First-principles data

| compound | space group | system | method | remark | result |
|---|---|---|---|---|---|
| amorphous SrTiO3 | - | reaction Ti-O + NH3 → Ti-NH2 + H-O of one molecule with one Ti-O bond, at one 1.77 Å bond picked for a low transition state, with the attacked Ti bonded to 5 O, and the leaving O to 1 Ti and 3 Sr at angles of 91°, 100° and 147° to the bond | r2SCAN+rVV10 | a learned potential made the glass; other bonds change too; the attacked bond doesn't fully break | zero-point correction to the transition-state energy (relative to the free gas and the empty glass) 0.01 eV; zero-point correction to the reaction energy (from the free gas and the empty glass) 0.09 eV |
| amorphous In-Zn oxide (In:Zn = 5:1) | - | O atom (bonded to 2 In and 1 Zn; 3.66 Å from the defect) at interstitial H (charge -1; as H on metal; nearest metals In at 1.9 Å, In at 1.9 Å, In at 3.1 Å, In at 3.3 Å and Zn at 3.4 Å) | HSE06 on r2SCAN geometries | such values missed their lab check; a learned potential made the glass; usually not the lowest form at this charge | quadrupole coupling C_Q of ¹⁷O 5.11 MHz |
| Si vacancy near the Si2N2O/Si(001) interface | - | 5.2 Å into the Si from interface 1, at a site bonded to 4 Si | TASK | one site in one model; a nearby site is lower; a lower state of another sort isn't counted; the same calculation in HSE06 missed its lab check | transition level above valence band of Si (0/-1) 0.85 eV; transition level above valence band of Si (-1/-2) 0.97 eV |
| baddeleyite (zirconia) | - | vanadium-for-Zr substitution, net spin 1 μB at charge 0 and 2 μB at charge -1 | DD-r2SCAN | such values missed their lab check | vertical emission energy if radiative (electron capture at charge 0) 1.83 eV; vertical photoionization energy (electron release from charge -1) 4.48 eV |
| Pt(111) slab with a p(2×2) array of O adatoms in threefold fcc positions (¼ monolayer) | - | surface Pt atom (bonded to 9 Pt, and to Ru of the adsorbate; 0.8 Å below the adsorbate-free surface's top heavy atom) beside the adsorbed product of the step RuCp2 → C10H9Ru* + H* (RuCp2 dissociates at a C-H bond of a ring), coverage 0.94 per nm² | r2SCAN on r2SCAN+rVV10 geometries | the program warned about the relaxation's electronic state; the product may have lower forms | Bader charge of Pt (ground state) -0.03 e; Bader charge of Pt (with the core hole, counting its charge) 0.02 e |
| H-covered AlN(0001) surface | - | reaction B(C2H5)3(g) + H* → B(C2H5)2* + C2H6(g) (exchange with a surface group; the molecule's C atom bonds to the surface group's H atom, and the rest of the molecule stays on the surface) at a surface Al atom, H on three top atoms in four, 1.00 nm² cell | r2SCAN+rVV10 | not checked against measurements | adsorption energy before reaction (negative if bound) -1.03 eV; reaction energy (from the separated reactants to the separated products) -0.51 eV; reaction energy (from the separated reactants to the adsorbed products, before desorption) -0.69 eV; desorption energy of the gaseous product 0.17 eV |
| PtAl2 | Fm-3m | Hf migration by the vacancy mechanism, on Al's site, paired with a vacancy of Al | RPBE on r2SCAN geometries | not checked against measurements; activation energies built on it missed their lab check | migration barrier (in all three dimensions) 0.95 eV; top of the highest hop in which the guest moves (above the lowest guest-vacancy pair) 0.78 eV |
| amorphous GaZnO_x (Ga/Zn = 1/2) | - | Zn atom (neighbours O at 1.93, 1.94 and 2.00 Å; H at 1.69 Å; nearest metal Ga at 2.90 Å; 1.69 Å from the defect) at interstitial H (charge -1; as H on metal; nearest metals Zn at 1.7 Å, Ga at 1.8 Å, Ga at 2.7 Å, Zn at 2.8 Å and Zn at 3.0 Å) | LAK on r2SCAN geometries | such values missed their lab check; a learned potential made the glass; usually not the lowest form at this charge; includes a lasting rearrangement of the glass | quadrupole coupling C_Q of ⁶⁷Zn 12.2 MHz; field-gradient asymmetry η 0.80 |
| bond-breaking step HCOOH* → HCO* + OH* on Ru(10-15) with a pre-adsorbed PhEt layer of 1.8 nm⁻² | - | 1.69 nm² cell, PhEt: ethylbenzene | rev-vdW-DF2 | - | C-O distance in the transition state (breaking bond) 2.02 Å; magnitude of the transition state's imaginary frequency (rigid slab) 231 cm-1; net Bader charge on the adsorbate in the transition state -0.87 e; zero-point correction to the forward barrier -0.06 eV |
| H interstitial defect in the vicinity of the monoclinic ZrO2(001)/a-SiO2 interface | - | 1.5 Å into the amorphous SiO2 from interface 1, bonded to 1 O at charge +1, bonded to 1 Si at charge -1 | TASK | one site in one model; includes a wider rearrangement of the stack; the H stays a proton, with its electrons on the stack's own atoms; not converged with the cell's size; its depth differs with its charge; the same calculation in HSE06 missed its lab check | effective correlation energy U (charge 0) -3.20 eV |
| baddeleyite-type hafnium oxide | - | Sr-Li pair (Sr_Hf–Li_i), charge 0, spin 1/2, about C1 symmetry, nucleus: Hf with 7 O at 1.96 to 2.26 Å, 2.26 Å from the atom with the most spin | r2SCAN on HSE06 geometries | this charge is never the stable one | net spin on the atom (in its Voronoi cell) -0.011 electrons |
| amorphous mixed oxide of indium, gallium and zinc in the atomic proportions 5:1:3 | - | O atom (of those within 4 Å) whose 1s level changes most at interstitial H (charge -1) | r2SCAN ΔSCF | not checked against measurements; a learned potential made the glass; without the cell's charged background, about 0.2 eV higher per unit of positive charge; some sites include a lasting rearrangement of the glass; most sites probably have a lower form | core-level O 1s binding-energy shift (relative to its element's mean in the defect-free film, mean over the 3 sites where it's bonded to 1 In, 1 Ga and 2 Zn) 0.01 eV |
| Si(110), with one H on each top Si atom | - | etch step (*Si)(*SiH)2Si• + XeF2(g) → (*Si)(*SiH)2SiF + XeF(g) (the dangling bond taking F from XeF2), 1.25 nm² cell | HSE06-D3(BJ)//r2SCAN+rVV10 | this method missed its lab check on barriers; a barrierless path may exist; semilocal DFT tends to lower or remove radicals' barriers | activation barrier (from the adsorbed state) 0.11 eV; transition-state energy (relative to the separated reactants) -0.21 eV |
| bare Ta(110) | - | Cl atom (bonded to 3 Ta of the surface) of reacted ClF3 (split into Cl (on Ta) and 3 × F (on Ta)), coverage 0.81 per nm² | r2SCAN on r2SCAN+rVV10 geometries | other products may be lower | Bader charge of Cl (ground state) -0.70 e; Bader charge of Cl (with the core hole, counting its charge) -0.14 e; adsorbate's gain of Bader electrons with the core hole (which overstates the charge transfer) 0.47 |
| hafnium nitride (HfN) | Fm-3m | Sb-for-Hf substitution (Sb_Hf), rich limits set by the pure elements or spontaneous vacancies, ignoring other compounds | DFT (r2SCAN) | not checked against measurements | solution energy (Hf-rich, Sb from bulk Sb) 7.26 eV; solution energy (N-rich, Sb from bulk Sb) 6.37 eV |
| reaction Ti(N(CH3)2)3(Cp)* → Ti(cyclo[CCHCHCHCH])(N(CH3)2)3* + H* on Si-terminated TiSi(210) (axes b < c < a) | - | - | harmonic transition-state theory on RPBE//rev-vdW-DF2 | an adsorbate's ring lies on the surface, and has nearly left its metal; the barrier may be too low, as DFT didn't follow the whole path | log10 of the backward rate constant in s⁻¹ (300 °C, per site at unit coverages) 2.1 |